GaAl3SbPAs2 in Imm2, No. 44, Imm2 ordering, 50% unlike pairs / r2SCAN / formation energy: -0.5 eV per atom
Mg2ZrAu2Ga2 in R-3m, No. 166 / PET-MAD-S 1.6 (machine-learned potential) / formation energy: -0.5 eV per atom